Simulation summary

antipolar o-HfO2 (010) film (Pbca, freestanding, 6 cation layers thick), indexed on a 10.0 × 5.2 × 5.0 Å cell, with 2 × (O replaced by NH) on each face per 50 Å² cell; r²SCAN on r²SCAN+rVV10 geometries (remark: not checked against measurements; sensitive to the arrangement of H); magnitude of the difference between its faces' vacuum levels 0.00 eV